Computed values

| Compound | System | Functional | Remark | net Bader charge on the Si atom involved in the reaction at the transition state [e] | net Bader charge on the F atom involved in the reaction at the transition state [e] | net Bader charge on the N atom involved in the reaction at the transition state [e] |
|---|---|---|---|---|---|---|
| α-cristobalite SiO2(101) with 4.9 Si-H per nm² | etch step (*O)3SiH + HF(g) + NH3(g) → (*O)3SiF + H2(g) + NH3(g) (HF replacing H, with NH3 as the proton's relay), in-plane cell area of 1.63 nm² | r2SCAN+rVV10 | the saddle covers only a later part of the step; charges from the smooth valence density | 3.20 | -0.86 | -1.28 |